Within HSE06+D3, monoclinic CAsF5N2OTe2 in P21/c is found to have a density of 3.949 g/cc, an average nearest-neighbor distance ⟨dNN⟩ of 1.673 Å, an a of 8.270 Å, a lattice constant b of 10.90 Å, a unit-cell edge length c of 10.23 Å and a lattice angle β of the conventional cell of 118.6 deg.
Within DFT (PBEsol), tetragonal SnFeNa2Se4 in I-4 (remark: not the ground state) is found to have a density of 3.968 g/cc, an average nearest-neighbor distance ⟨dNN⟩ of 2.528 Å, an a of 6.671 Å, a unit-cell edge length c of 10.09 Å and an average Fe-site bond length (4 nearest neighbors) of 2.365 Å.
Within r2SCAN meta-GGA, tetragonal SnHfZn3O7 in I4mm is found to have a density of 6.589 g/cc, an average nearest-neighbor distance ⟨dNN⟩ of 1.983 Å, an a of 4.057 Å, a unit-cell edge length c of 18.54 Å and a Zn-site bond distance averaged over the first neighbor shell of 2.659 Å.
Within DFT (PBEsol), orthorhombic PdNi3 in Imm2 is found to have a density of 10.12 g/cc, an average nearest-neighbor distance ⟨dNN⟩ of 2.493 Å, an a of 2.575 Å, a lattice constant b of 8.281 Å, a unit-cell edge length c of 4.350 Å and an average Ni-site bond length (12 nearest neighbors) of 2.539 Å.
rhombohedral ordered HgSe0.125Te0.875 in R3m was studied in r2SCAN meta-GGA, where its density equals 7.680 g/cc, its average nearest-neighbor distance ⟨dNN⟩ equals 2.816 Å, its a equals 4.621 Å, its unit-cell edge length c equals 90.40 Å and its average Hg-site bond length (4 nearest neighbors) equals 2.829 Å.
tetragonal Sn3CuNd in I4mm was studied in DFT (PBEsol) (remark: not the ground state), where its density equals 7.761 g/cc, its average nearest-neighbor distance ⟨dNN⟩ equals 2.715 Å, its a equals 4.832 Å, its unit-cell edge length c equals 10.33 Å and its Sn-site bond distance averaged over the first neighbor shell equals 3.053 Å.
Within HSE06+D3, monoclinic C8H7NS2 in P21 is found to have a density of 1.446 g/cc, an average nearest-neighbor distance ⟨dNN⟩ of 1.173 Å, an a of 3.970 Å, a lattice constant b of 7.249 Å, a unit-cell edge length c of 14.54 Å and a lattice angle β of the conventional cell of 96.08 deg.
Within r2SCAN meta-GGA, hexagonal Ti2Ba3O3S4 in P63 is found to have a density of 4.113 g/cc, an average nearest-neighbor distance ⟨dNN⟩ of 2.210 Å, an a of 10.18 Å, a unit-cell edge length c of 6.159 Å and a Ti-site bond distance averaged over the first neighbor shell of 2.255 Å.
hexagonal Bi2PtLa2 in P63/mmc was studied in r2SCAN meta-GGA, where its density equals 9.588 g/cc, its average nearest-neighbor distance ⟨dNN⟩ equals 3.097 Å, its a equals 4.723 Å, its unit-cell edge length c equals 15.97 Å and its Bi-site bond distance averaged over the first neighbor shell equals 3.139 Å.
Within r2SCAN+rVV10, monoclinic SnGeP4Te8 in C2/m is found to have a density of 5.896 g/cc, an average nearest-neighbor distance ⟨dNN⟩ of 2.798 Å, an a of 26.75 Å, a lattice constant b of 4.029 Å, a unit-cell edge length c of 7.012 Å and a lattice angle β of the conventional cell of 95.22 deg.
In experiments on CrBr2 (monoclinic, C2/m), the density is 4.36 g/cm³. Within HSE06+D3, orthorhombic chromium(II) bromide in Cmc21 (remark: not the ground state) is found to have a density of 4.191 g/cc, an average nearest-neighbor distance ⟨dNN⟩ of 2.538 Å, an a of 3.649 Å, a lattice constant b of 7.297 Å, a unit-cell edge length c of 12.61 Å and an average Br-site bond length (2 nearest neighbors) of 2.538 Å.
Within r2SCAN meta-GGA, trigonal Sc3PBi2 in P-3m1 is found to have a density of 6.713 g/cc, an average nearest-neighbor distance ⟨dNN⟩ of 2.841 Å, an a of 4.031 Å, a unit-cell edge length c of 10.26 Å and an average Sc-site bond length (6 nearest neighbors) of 2.894 Å.
cubic ordered Ti0.5Zr0.5Al2 in F-43m was studied in r2SCAN meta-GGA, where its density equals 4.088 g/cc, its average nearest-neighbor distance ⟨dNN⟩ equals 2.756 Å, its a equals 7.376 Å and its average Ti-site bond length (16 nearest neighbors) equals 3.092 Å.
Within r2SCAN+D3(BJ), trigonal SnZrS2Te2 in P-3m1 is found to have a density of 5.550 g/cc, an average nearest-neighbor distance ⟨dNN⟩ of 2.745 Å, an a of 3.805 Å, a unit-cell edge length c of 12.63 Å and an average Zr-site bond length (6 nearest neighbors) of 2.875 Å.
Within r2SCAN meta-GGA, tetragonal Cu3AgPd2 in I4/mmm (ordered I4/mmm structure with 67% unlike-atom pairs) is found to have a density of 10.45 g/cc, an average nearest-neighbor distance ⟨dNN⟩ of 2.594 Å, an a of 4.258 Å and a unit-cell edge length c of 17.93 Å.
rhombohedral TiCaCl6 in R-3m was studied in HSE06 hybrid DFT, where its density equals 1.634 g/cc, its average nearest-neighbor distance ⟨dNN⟩ equals 2.395 Å, its a equals 12.49 Å, its unit-cell edge length c equals 6.780 Å and its Cl-site bond distance averaged over the first neighbor shell equals 2.343 Å.
Within r2SCAN meta-GGA, BaPdSn2 in Pnma is found to have a density of 7.369 g/cc, an average nearest-neighbor distance ⟨dNN⟩ of 2.924 Å, an a of 8.904 Å, a lattice constant b of 7.498 Å, a unit-cell edge length c of 6.497 Å and a closest interatomic contact involving palladium of 2.790 Å.
trigonal Mg2PbSe2Te in P3m1 was studied in r2SCAN meta-GGA, where its density equals 5.948 g/cc, its a equals 4.109 Å and its average Mg-site bond length (6 nearest neighbors) equals 2.840 Å.
trigonal Sn3S5Te in P3m1 was studied in r2SCAN+rVV10, where its density equals 4.848 g/cc, its average nearest-neighbor distance ⟨dNN⟩ equals 2.624 Å, its a equals 3.728 Å, its unit-cell edge length c equals 18.32 Å and its Sn-site bond distance averaged over the first neighbor shell equals 2.593 Å.
Within r2SCAN meta-GGA, CaGa2GeO6 in R-3 is found to have a density of 4.789 g/cc, an average nearest-neighbor distance ⟨dNN⟩ of 1.966 Å, an a of 5.031 Å, a unit-cell edge length c of 16.52 Å and an average Ga-site bond length (3 nearest neighbors) of 1.929 Å.
Within r2SCAN meta-GGA, rhombohedral PbZn4Te5 in R-3m is found to have a density of 7.219 g/cc, an average nearest-neighbor distance ⟨dNN⟩ of 2.901 Å, an a of 4.142 Å, a unit-cell edge length c of 51.41 Å and an average Zn-site bond length (6 nearest neighbors) of 2.887 Å.
Within r2SCAN+rVV10, trigonal CdSc2GeO5 in P3m1 is found to have a density of 5.104 g/cc, an average nearest-neighbor distance ⟨dNN⟩ of 2.193 Å, an a of 3.252 Å, a unit-cell edge length c of 12.61 Å and an average Cd-site bond length (6 nearest neighbors) of 2.345 Å.
Within r2SCAN meta-GGA, orthorhombic GaAg5Mn2 in Pbam (remark: not the ground state) is found to have a density of 8.872 g/cc, an average nearest-neighbor distance ⟨dNN⟩ of 2.791 Å, an a of 5.699 Å, a lattice constant b of 11.35 Å, a unit-cell edge length c of 4.159 Å and an average Ag-site bond length (12 nearest neighbors) of 2.884 Å.
cubic Cu12W in Im-3 was studied in DFT (PBEsol), where its density equals 9.785 g/cc, its average nearest-neighbor distance ⟨dNN⟩ equals 2.494 Å, its a equals 6.848 Å and its average Cu-site bond length (11 nearest neighbors) equals 2.565 Å.
Within r2SCAN meta-GGA, La3Fe2Co6Ni in R-3m is found to have a density of 8.203 g/cc, an average nearest-neighbor distance ⟨dNN⟩ of 2.542 Å, an a of 5.136 Å, a unit-cell edge length c of 25.00 Å and a La-site bond distance averaged over the first neighbor shell of 3.154 Å.
Within r2SCAN+D3(BJ), C2H6Cl5TaS in Cmc21 is found to have a density of 2.727 g/cc, an average nearest-neighbor distance ⟨dNN⟩ of 1.627 Å, an a of 8.009 Å, a lattice constant b of 11.80 Å, a unit-cell edge length c of 10.83 Å and an average S-site bond length (2 nearest neighbors) of 1.803 Å.
Within DFT (PBEsol), cubic CoMo2Ge in F-43m is found to have a density of 9.784 g/cc, an average nearest-neighbor distance ⟨dNN⟩ of 2.612 Å, an a of 6.033 Å and an average Mo-site bond length (8 nearest neighbors) of 2.612 Å.
tetragonal Al3CuCo in I4mm was studied in r2SCAN meta-GGA, where its density equals 5.303 g/cc, its average nearest-neighbor distance ⟨dNN⟩ equals 2.484 Å, its a equals 2.987 Å, its unit-cell edge length c equals 14.28 Å and its average Co-site bond length (14 nearest neighbors) equals 2.682 Å.
rhombohedral ZnSnSi2O6 in R3 was studied in r2SCAN+rVV10, where its density equals 4.438 g/cc, its average nearest-neighbor distance ⟨dNN⟩ equals 1.825 Å, its a equals 4.747 Å, its unit-cell edge length c equals 19.34 Å and its average Si-site bond length (6 nearest neighbors) equals 1.784 Å.
Sr2IrRhZn4 in Amm2 was studied in r2SCAN meta-GGA, where its density equals 7.130 g/cc, its average nearest-neighbor distance ⟨dNN⟩ equals 2.682 Å, its a equals 7.368 Å, its lattice constant b equals 4.182 Å, its unit-cell edge length c equals 11.06 Å and its Sr-site bond distance averaged over the first neighbor shell equals 3.470 Å.
Within DFT (PBEsol), rhombohedral Sn2In3Ag3Cu4 in R3m is found to have a density of 8.304 g/cc, an average nearest-neighbor distance ⟨dNN⟩ of 2.596 Å, an a of 4.386 Å, a unit-cell edge length c of 41.76 Å and an average Cu-site bond length (8 nearest neighbors) of 2.664 Å.
Within r2SCAN meta-GGA, Ni2AuIn in P4/mmm is found to have a density of 12.30 g/cc and an average nearest-neighbor distance ⟨dNN⟩ of 2.666 Å.